According to HSE06 on r²SCAN geometries, an O atom (bonded to 4 In; 3.68 Å from the defect) at interstitial H (charge +1; as a hydroxyl; nearest metals Zn at 2.3 Å, Zn at 2.4 Å, In at 2.7 Å, Zn at 2.9 Å and In at 2.9 Å) in In-Zn-O in the amorphous phase (In:Zn at. ratio 2:1) (remark: such values missed their lab check; a learned potential made the glass) has a quadrupole coupling C_Q of ¹⁷O of 2.78 MHz. At the r²SCAN+rVV10 level, atomic N adsorbed on fluorinated α-Al2O3(1-102), with 8.2 terminal F and 8.2 bridging F per nm² (surface coverage 0.82 /nm²) (remark: the surface is metastable, as it has a lower form) shows a shortest nonbonded distance from adsorbate N to surface F of 2.95 Å. According to r²SCAN molecular dynamics, the recoil ejection of SiO3 from the surface of β-Si₃N₄ (101̄0), starting from the bare surface, with 3 O in place of 2 N at 6.0 per nm² (kick along the outward normal to the group SiO3 as a whole with ligands that it shared with its neighbours, which has 1 Si-O and 3 O-Si bonds to the surface and whose Si lies 2.42 Å below the highest atom, 1.32 nm² cell at 0 K, one trajectory after a recoil of 29.67 eV, the departing fragment being the kicked atoms with any ligands that hung on them, less any that have broken away) has a rise of the departing fragment (at 78.81 fs) of 3.51 Å, a rise of the departing fragment (at 117.92 fs) of 4.84 Å, a rise of the departing fragment (at 119.51 fs) of 4.87 Å, a rise of the departing fragment (at 127.41 fs) of 5.02 Å and a rise of the departing fragment (at 164.07 fs) of 5.51 Å. According to PW6B95-D3(BJ)//ωB97X-D3(BJ), the B(CH₂)(CH₃)₂ + CHF₃ abstraction channel of the gas-phase B(CH₃)₃ + CF₃ reaction (remark: the same calculation in ωB97M-V missed its lab check on activation energies) has an activation enthalpy at 298 K (from separated reactants, doublet path) of 22.3 kJ/mol. At the r²SCAN+rVV10 level, the band of the scissor of BH2 bonded to Si (one mode per cell) at the reacting site after the step BH3(g) → BH2* + H* (at the two atoms of one dimer (bare Si and bare Si)) on bare Si(001)-2×1 (simulation cell of 2.4 nm²) (remark: not checked against measurements; the product may have lower forms) shows an infrared intensity (per cell, field normal to the surface) of 13 km/mol. According to r²SCAN+rVV10, the reaction Al-O + HCl → Al-Cl + H-O of one molecule with one Al-O bond in vitreous Al₂SiO₅ (at one 1.75 Å bond picked as typical, with the attacked Al bonded to 4 O, and the leaving O to 1 Si and 2 Al at angles of 116° and 150° to the bond, before the molecule comes) (remark: a learned potential made the glass) has a Bader charge of the attacked Al of 2.48 e and a Bader charge of the leaving O of -1.68 e. At the CCSD(T)//ωB97X-D3(BJ) level, the gas-phase dissociative ionization e⁻ + MoCl3(OEt) → MoCl3 + OEt⁺ (rearranged) + 2 e⁻ (remark: not checked against measurements) shows a thermochemical threshold energy at 0 K of 9.70 eV. According to harmonic transition-state theory on r²SCAN+rVV10//rev-vdW-DF2, the dissociation of adsorbed Al(CH₃)₃ into adsorbed Al(CH₃)₂ and CH₃ on Al-terminated Al₃Ta(110) with 5.7 preadsorbed I atoms per nm² (A = 1.4 nm²) (remark: the same calculation in rev-vdW-DF2 missed its lab check on clean surfaces' barriers; an adsorbed state may be short-lived; the layer rearranges into a higher form than its reference, and a lower one may exist; only an estimate, as no saddle converged) has a log10 of the backward rate constant in s⁻¹ (300 °C, per site at unit coverages) of 7.9. According to HSE06 at r²SCAN's lattice, B on Ga's site next to interstitial Li in wurtzite GaN (P63mc) (charge +1, Cs symmetry, local vibrational mode: the 3rd highest of 9, in a phonon gap) (remark: its lab check passed, but had no case like this) has a harmonic wavenumber of 522 cm-1. According to rev-vdW-DF2, AlHBr₂ adsorbed on Al-terminated D023-ZrAl₃(110) has a shortest bond from adsorbate Al to surface Al of 2.64 Å, a shortest bond from adsorbate Al to surface Zr of 2.79 Å, a shortest bond from adsorbate Br to surface Al of 2.70 Å, a shortest bond from adsorbate H to surface Al of 1.75 Å, a longest Al-Br bond length within the adsorbate of 2.45 Å and a Al-H bond length within the adsorbate of 1.80 Å. At the DFT-r2SCAN level, Sn substituting for Al at the Σ3 (111)[1-10] symmetric tilt grain boundary in CsCl-type IrAl (substituting on the most open Al site, one solute atom per 0.62 nm²) (remark: not checked against measurements) shows a segregation energy from a substitutional site in bulk IrAl (negative if bound) of -2.63 eV. At the DFT-r2SCAN level, C_P–Sn_In in indium(III) phosphide (0 charge state, C_3v configuration) shows a bond length C-Sn (at the defect, 64-site cell, one k-point) of 2.199 Å and a net spin moment of 0 μB. At the r²SCAN+rVV10 level, the band of the symmetric Si-C stretch of CH3 bonded to Si (one mode per cell) at the reacting site after the step SiMe3(NMe2) → SiMe3* + NMe2* on adsorbate-free Cu(111) (simulation cell of 0.9 nm²) (remark: not checked against measurements; the product may have lower forms) shows an infrared intensity (per cell, field normal to the surface) of 6.2 km/mol. At the HSE06 on r²SCAN+rVV10 geometries level, S-substituted polar orthorhombic HfO₂ (Pca2_1) with S on 6.25% of the anion sites (no applied stress, Hf₃₂O₆₀S₄ supercell, polarization reversed uniformly by way of the tetragonal phase) (remark: not checked against measurements; the tetragonal structure is distorted) shows a switching barrier of 100.4 meV per formula unit. According to transition-state theory on HSE06-D3(BJ)//r²SCAN+rVV10 with a ωB97M-V cluster correction, the reaction O-Sn(tBu)(NMe2)2* + NH3 → O-Sn(tBu)(NH2)(NMe2)* + HNMe2 (co-reactant's ligand exchange; following O-H* + Sn(tBu)(NMe2)3 → O-Sn(tBu)(NMe2)2* + HNMe2; the grafted Sn is bonded to one O of the surface) on α-cristobalite SiO2(101) with 4.9 single silanols per nm² (1.63 nm² cell) (remark: r2SCAN+rVV10 missed its lab check on barriers; a lower path may exist) has a log10 of the rate constant of crossing the barrier in s⁻¹ (from the adsorbed state, 300 °C) of 3.3 and a log10 of the rate constant of crossing the barrier in s⁻¹ (from the adsorbed state, 400 °C) of 4.5. According to RPBE on r²SCAN geometries, Mo on Pt's site in PtAl2 (Fm-3m) (rich limits set by the pure elements or spontaneous vacancies, ignoring other compounds) (remark: not checked against measurements) has a solution energy (Pt-rich, Mo from bulk Mo) of 4.25 eV and a solution energy (Al-rich, Mo from bulk Mo) of 1.61 eV. According to r²SCAN+rVV10, an α-In₂Se₃-type monolayer of AlGaSe₃ (Se-Al-Se-Ga-Se from the bottom) (coherent reversal at constant lattice from tetrahedral-bottom, octahedral-top, s = all-atom path length, polar form with tetrahedral site at bottom) (remark: not checked against measurements) has an energy relative to the start at s = 0.35 Å of 2.2 meV per 5-atom cell, an energy relative to the start at s = 0.68 Å of 6.3 meV per 5-atom cell, an energy relative to the start at s = 1.02 Å of 8.2 meV per 5-atom cell, an energy relative to the start at s = 1.35 Å of 3.1 meV per 5-atom cell, an energy relative to the start at s = 1.69 Å of -7.0 meV per 5-atom cell and an energy relative to the start at s = 2.11 Å of -16.4 meV per 5-atom cell. According to DD-r²SCAN, a Cr_Ti center in rutile titania (total magnetic moment 2 μB for q = 0 and 3 μB for q = -1) (remark: depends on the cell's size) has a transition level above valence band (0/-1) of 0.99 eV and a transition level below conduction band (0/-1) of 2.48 eV. According to DFT-HSE06, a missing oxygen atom with 2 added hydrogen atoms near the Si(001)/HfO₂ interface (depth 2.7 Å into a-HfO₂ above interface 1, the upper Si(001) face) (remark: one site in one model; one charge is only metastable; this method missed its lab check) has a transition level above valence band of Si (+2/+1) of 2.21 eV and a transition level above valence band of Si (+1/0) of -0.30 eV. At the RPBE//rev-vdW-DF2 level, CH₃N* → CH₂N* + H* on the Sc/Si-terminated ScSi(010) surface (lattice constants c < a < b) (remark: not checked against measurements) shows a reaction energy (each species adsorbed separately) of -0.14 eV. According to HSE06 on r²SCAN+rVV10 geometries, h-BN-like ZnO with 33.3% Mn substitution on the cation sublattice, layers constrained to be planar (σ = 0, single SQS configuration, Zn₃₂Mn₁₆O₄₈) (remark: not checked against measurements; an electronic state is unsure) has a highest filled level relative to the wurtzite phase's (aligned at the anions) of 0.39 eV and a lowest empty level relative to the wurtzite phase's (aligned at the anions) of 0.10 eV. At the r²SCAN + Landauer transport level, the Co-doped Σ3 (112)[11̄0] symmetric tilt grain boundary of fcc Ir (Ir-site substitution, solute areal density 5.52 nm⁻²) (remark: this method missed its lab check on pure metals' clean boundaries; the functionals differ widely on the added resistance; what a magnetic solute adds depends strongly on the functional; may not be converged) shows a specific resistance added to the clean boundary's of 0.196 fΩ m², a specific resistance of 0.771 fΩ m², a mean electron reflection probability of 60.6 % and a Landauer conductance per area of 0.7866 ×10¹⁵ S/m². According to HSE06 on r²SCAN geometries, a Zn atom (bonded to 4 O; 3.24 Å from the defect) at an O vacancy holding two H (charge +2; as one H on metal and a hydroxyl; the missing O was bonded to 2 In and 2 Zn; nearest metals In at 1.9 Å, Zn at 2.1 Å, Zn at 2.2 Å, Ga at 3.1 Å and In at 3.2 Å) in amorphous mixed oxide of indium, gallium and zinc in the atomic proportions 1:1:4 (remark: such values missed their lab check; a learned potential made the glass) has a quadrupole coupling C_Q of ⁶⁷Zn of 39.4 MHz. At the r²SCAN+rVV10 on rescaled r²SCAN geometries level, B bound to the N vacancy in trigonal tantalum heminitride (P3̄1m) (most stable of the inequivalent N sites, B next to 6 Ta, N vacancy formation counted, references α-rhombohedral B and pure N) (remark: not checked against measurements) shows a solution energy (without zero-point energy) of 1.42 eV.